Simulation summary

Crystal, Space group, Case, Theory, Remark, Result
6-layer stack of BN in Ab Ca Ab Bc Ca Ab stacking, -, "sites lettered from the bottom, anions in capitals", r²SCAN+rVV10, not checked against measurements, "E_VBM relative to the top-surface vacuum level, at k = Γ + 0.95(K − Γ) -5.645 eV; VBM weight on layer 1 from the bottom 14 %; VBM weight on layer 2 from the bottom 79 %; VBM weight on layer 3 from the bottom 7 %; VBM weight on layer 4 from the bottom 0.00 %; VBM weight on layer 5 from the bottom 0.00 %"
clean Mo(110), -, "band of the antisymmetric C-H stretch of CH3 bonded to three Mo (one mode per cell) at the reacting site after the step OMe* → O* + CH3* (earlier: OMe is adsorbed alone), 1.1 nm² cell", PBEsol, the product may have lower forms, average interatomic distance in the bonds that stretch 1.144 angstrom
adsorbed AlH3(N(CH3)3) on NiAl(110) with mixed Al/Ni termination and a precoverage of 2.1 PF3 per nm², -, 0.94 nm² cell, optB88-vdW//rev-vdW-DF2, the same calculation in rev-vdW-DF2 missed its lab check on clean surfaces, adsorption energy ΔE_ads (exothermic negative) -2.08 eV; ΔΔE_ads vs. clean surface (positive = weaker binding) -0.25 eV
CH3CHI coadsorbed with acac on Rh(111) (acac preadsorbed at 1.9 nm⁻²), -, "1.57 nm² cell, acac: acetylacetonate", rev-vdW-DF2, -, net Bader charge of the adsorbate 0.01 e; change in work function due to adsorption -0.17 eV; highest harmonic wavenumber of the adsorbate 2992 1/cm
single Al atom adsorbed on monolayer 1T-HfSe2, -, -, HSE06+D3(BJ)//r²SCAN+rVV10, the same calculation in r2SCAN+rVV10 missed its lab check on metal adatoms; the program warned about an electronic state; may depend on the cell and k-mesh, "E_ads (vs. isolated atom, negative = bound) -2.378 eV"
"fluorinated monoclinic HfO2(001), with 7.6 bridging F per nm²", -, "F atom (in F5Mo; bonded to Mo; F-Mo 1.85 Å) of reacted MoF6 (split into F5Mo (on Hf and O) and F (on Hf)), coverage 0.95 per nm²", r²SCAN ΔSCF on r²SCAN+rVV10 geometries, "not checked against measurements; one of several forms of this termination; the surface is metastable, as it has a lower form; other products may be lower; less sure, as electrons probably drifted into a level that the hole pulls down", "F 1s XPS chemical shift referenced to the F atom bonded to Mo in the free MoF6 molecule -2.23 eV; electronic relaxation part of the fluorine 1s XPS shift, referenced to F attached to Mo in MoF6 vapour -1.48 eV"
SiHCl3 adsorbed on Si-terminated tetragonal MoSi2(112) precovered with 3.6 (Cp) per nm², -, 1.65 nm² cell, rev-vdW-DF2, the search may have missed a lower arrangement of the layer, net Bader charge of the adsorbate -0.01 e; change in work function due to adsorption 0.13 eV; highest harmonic wavenumber of the adsorbate 2227 1/cm
yttrium aluminum garnet (Y3Al5O12), -, "vanadium substitutional on aluminum, on the 16a site with 6 O neighbours at a mean 1.92 Å", DD-RSH-CAM, this method missed its lab check on levels, no-phonon line energy for electron trapping by the defect in charge state +1 4.77 eV; lattice relaxation energy for electron capture by the +1 charge state 1.20 eV; mean phonon energy E_ph for capture of an electron by the +1 charge state 89 meV; lower limit on the Huang–Rhys factor for electron capture by a center of charge +1 13.5; classical activation energy for non-radiative electron capture by a centre of charge +1 2.67 eV; emission peak energy for radiative electron capture in charge state +1 3.58 eV
the gas-phase dissociative ionization e⁻ + NbCl5(PMe3) → NbCl5 + PMe3⁺ + 2 e⁻, -, -, ωB97M-V//ωB97X-D3(BJ), not checked against measurements, reaction threshold energy from thermochemistry at 0 K 9.11 eV
"hexafluoroacetylacetone (enol) adsorbed on Ge(100)-(2×1), with one OH and one H on each dimer, and every OH on the same side of the row", -, "coverage 0.78 per nm², reacted: C5H3O3F6 (with OH from the surface, on Ge)", rev-vdW-DF2//r²SCAN+rVV10, not checked against measurements; other products may be lower, E_ads for reactive adsorption from the gas phase (negative if exothermic) -0.73 eV
LiIr3, Imm2, "(010) top surface, current in that plane and perpendicular to [100], single crystal with fully diffuse surfaces", r²SCAN + a Boltzmann size-effect model, not checked against measurements; its bulk resistivity comes from a calculation that missed its lab check, square-wire resistivity at 295 K and 5 nm linewidth 33.1 μΩ cm; square-wire resistivity at 295 K and 10 nm linewidth 24.8 μΩ cm; square-wire resistivity at 295 K and 20 nm linewidth 20.8 μΩ cm
otherwise H-covered 2×1 surface of diamond(001), -, "reaction H(g) + SiH2Cl* → SiH2* + HCl(g) (abstraction by a radical) at a surface C atom, a neighbouring C bears H, 1.01 nm² cell", RPBE//r²SCAN+rVV10, not checked against measurements, "binding energy before reaction (negative if bound) 0.09 eV; reaction energy from separated reactants to separated products -0.05 eV; E(adsorbed products) − E(separated reactants), before desorption 0.01 eV; desorption energy of the gaseous product -0.06 eV"
BH2OC(CH3)(CHC(CH3)(O)) on Ir(100), -, -, detailed balance with unit sticking on r²SCAN+rVV10//rev-vdW-DF2, "the same calculation in rev-vdW-DF2 missed its lab check on binding energies; a bond is so stretched that an adsorbate may be little more than its pieces; a lower, chelated state may have been missed; some starts fell apart, so it may be short-lived", log10 of the desorption rate constant in s⁻¹ at 200 °C -12.7; log10 of the desorption rate constant in s⁻¹ at 300 °C -7.2; log10 of the desorption rate constant in s⁻¹ at 400 °C -3.3
monoclinic ZrO2, P21/c, "Pd on Zr's site, charge +2, spin 1, about C1 symmetry, nucleus: O with 4 Zr at 2.16 to 2.33 Å, 3.99 Å from the atom with the most spin", HSE06, "a lower, rearranged state exists", "Fermi contact hyperfine coupling a_iso of ¹⁷O -3.19 MHz; axial component of the ¹⁷O hyperfine tensor, (A∥ − A_iso)/2 -2.49 MHz; ¹⁷O quadrupole coupling constant -0.82 MHz; EFG asymmetry (V_xx − V_yy)/V_zz 0.81; net unpaired spin inside the atomic Voronoi polyhedron 0.025 electrons; s-projected spin magnetization within the atom's PAW sphere 0.001 electrons"
bare anatase-phase TiO2 (101) substrate, -, "intact adsorbed HfI4, coverage 0.86 per nm²", r²SCAN on r²SCAN+rVV10 geometries, -, ΔVL on adsorption with respect to the adsorbate-free substrate 0.80 eV
amorphous Al2O3 on monolayer WSe2, -, O atom (bonded to 2 H at 1.00 to 1.01 Å and 1 Al at 1.99 Å; 2.3 Å from the defect's centre; 1.0 Å into the amorphous Al2O3 from the interface) at an O dangling bond (backed by one Al) (charge -1; 1.4 Å into the amorphous Al2O3 from the interface) in a stack, HSE06 on HSE06+D3(BJ) geometries, one small model of the interface; includes a wider rearrangement of the stack; a bond of the stack has broken, net charge on O from ground-state IAO population analysis -0.74 e
"Si0.5Ge0.5(100)-(2×1), with one Cl on each dimer atom", -, "etch step H(g) → H (on its neighbour Si), with the surface's Si-Si parted (the first reaction of H• near the Si-Si back bond of (*Ge)(*GeCl)(*Si)SiCl), 1.22 nm² cell", RPBE//r²SCAN+rVV10, not checked against measurements; one random arrangement of the alloy, initial-state adsorption energy E_ads (negative values indicate binding) 0.08 eV; energy of the product relative to the separated reactants -0.81 eV
"Pca21-phase HfO2 with calcium on 3.12% of its cation sites, 1.56% of its O sites vacant to compensate and a further 3.12% vacant without compensation", -, "stress-free, one quasi-random Hf31CaO61 cell, uniform polarization reversal through the tetragonal structure", r²SCAN+rVV10, -, mean anion–cation relative displacement 0.546 angstrom; effective anion charge averaged over the switching path -1.94 e
a-Ga-Zn-O (cation ratio Ga:Zn = 1:1), -, "O atom (bonded to 1 Ga and 3 Zn; 3.60 Å from the defect) at interstitial H (charge -1; as a hydroxyl; nearest metals Zn at 2.2 Å, Ga at 2.5 Å, Zn at 2.5 Å, Zn at 2.7 Å and Ga at 3.0 Å)", r2SCAN, such values missed their lab check; a learned potential made the glass; metals trap two of the electrons, ¹⁷O C_Q 4.30 MHz; electric-field-gradient (EFG) asymmetry η 0.41
Mn solute atom at a CSL interface of Mo(110) and Ti(0001), -, "one solute atom per 1.05 nm², matched at 15:14 surface cells, rotated by 0.4°, Ti strained by 1.4% and -0.6%", PBEsol, "the same calculation in r2SCAN missed its lab check; an idealized interface, with no sites tried inside the Ti; the partner has distorted", "change in Griffith work of interfacial separation per solute atom (Rice-Wang, negative if embrittling), solute on the molybdenum fracture surface 1.54 eV"
Be, P63/mmc, "in shear on (10-10) along [-12-10], other stresses relaxed", RPBE, the same calculation in r2SCAN missed its lab check, theoretical strength in shear τ_th (first local maximum of the Cauchy stress) 13.9 GPa
"(Al, V) co-doped monoclinic Hf0.5Zr0.5O2 (P21/c) with 9.38% Al and 9.38% V on the cation sites", -, "stress-free, one quasi-random Hf13Zr13Al3V3O64 cell", HSE06, not checked against measurements, theoretical band gap (counting any defect levels) 3.70 eV
CHCHCHCHCHC/RuAl(110) with mixed Al/Ru termination, -, -, rev-vdW-DF2, -, closest C(ads)–Ru(surf) contact 1.89 angstrom; closest C(ads)–Al(surf) contact 2.42 angstrom; maximum C-C bond length within the adsorbate 1.52 angstrom
the reaction Ru(acac)3* → Ru(acac)2* + acac* on Ru(10-15) precovered with 5.9 O per nm², -, "1.69 nm² cell, acac: acetylacetonate", r²SCAN+rVV10//rev-vdW-DF2, "the same calculation in rev-vdW-DF2 missed its lab check on clean surfaces' barriers; the layer rearranges into a higher form than its reference, and a lower one may exist; the search may have missed a lower arrangement of the layer", "forward barrier E_a,fwd, referenced to the adsorbed reactant 0.74 eV; transition-state energy referenced to the vapour-phase reactant -3.19 eV"